Calculated properties

Sr$_{2}$SnS$_{3}$F$_{2}$ [Pnma], at 600 K; DFT-r2SCAN; percentage ratio of third-order to harmonic forces under classical thermal sampling: 28; percentage share of four-phonon interactions in the scattering of heat-conducting phonons: 12; percentage of lattice thermal conductivity from wave-like tunnelling: 24
MgGaCrS$_{4}$ [Imma], at 600 K; DFT-r2SCAN; percentage ratio of third-order to harmonic forces under classical thermal sampling: 24; percentage share of four-phonon interactions in the scattering of heat-conducting phonons: 10; percentage of lattice thermal conductivity from wave-like tunnelling: 11
InSi$_{23}$ [Pm$\bar{3}$n], at 600 K; DFT-r2SCAN; percentage ratio of third-order to harmonic forces under classical thermal sampling: 23; percentage share of four-phonon interactions in the scattering of heat-conducting phonons: 14; percentage of lattice thermal conductivity from wave-like tunnelling: 8
MgGe$_{2}$O$_{5}$ [P$\bar{1}$], at 300 K; DFT-r2SCAN; percentage ratio of third-order to harmonic forces under classical thermal sampling: 13; percentage share of four-phonon interactions in the scattering of heat-conducting phonons: 6; percentage of lattice thermal conductivity from wave-like tunnelling: 6
Tb$_{3}$Si$_{2}$S$_{8}$I [C2/c], at 600 K; DFT-r2SCAN; percentage ratio of third-order to harmonic forces under classical thermal sampling: 22; percentage share of four-phonon interactions in the scattering of heat-conducting phonons: 22; percentage of lattice thermal conductivity from wave-like tunnelling: 54
Sr$_{2}$InRh$_{3}$O$_{8}$ [R3m], at 300 K; DFT-r2SCAN; percentage ratio of third-order to harmonic forces under classical thermal sampling: 15; percentage share of four-phonon interactions in the scattering of heat-conducting phonons: 5; percentage of lattice thermal conductivity from wave-like tunnelling: 13
KNbS2 [P63/mmc], at 300 K; DFT-r2SCAN; percentage ratio of third-order to harmonic forces under classical thermal sampling: 15; percentage share of four-phonon interactions in the scattering of heat-conducting phonons: 9; percentage of lattice thermal conductivity from wave-like tunnelling: 1
Ga2TeSeS [Cc], at 600 K; r²SCAN+rVV10; percentage ratio of third-order to harmonic forces under classical thermal sampling: 26; percentage share of four-phonon interactions in the scattering of heat-conducting phonons: 35; percentage of lattice thermal conductivity from wave-like tunnelling: 11
ZnNiFe4O8 [R3m], at 600 K; r²SCAN+U; percentage ratio of third-order to harmonic forces under classical thermal sampling: 25; percentage share of four-phonon interactions in the scattering of heat-conducting phonons: 11; percentage of lattice thermal conductivity from wave-like tunnelling: 24
Zn$_{2}$GaCr$_{3}$Te$_{8}$ [R$\bar{3}$m], at 600 K; r²SCAN+rVV10; percentage ratio of third-order to harmonic forces under classical thermal sampling: 26; percentage share of four-phonon interactions in the scattering of heat-conducting phonons: 12; percentage of lattice thermal conductivity from wave-like tunnelling: 6
Ba$_{3}$Ho$_{2}$Cu$_{2}$PtO$_{10}$ [C2/m], at 600 K; DFT-r2SCAN; percentage ratio of third-order to harmonic forces under classical thermal sampling: 22; percentage share of four-phonon interactions in the scattering of heat-conducting phonons: 12; percentage of lattice thermal conductivity from wave-like tunnelling: 22
La$_{2}$Si$_{3}$O$_{9}$ [P6$_{3}$/m], at 600 K; DFT-r2SCAN; percentage ratio of third-order to harmonic forces under classical thermal sampling: 19; percentage share of four-phonon interactions in the scattering of heat-conducting phonons: 23; percentage of lattice thermal conductivity from wave-like tunnelling: 31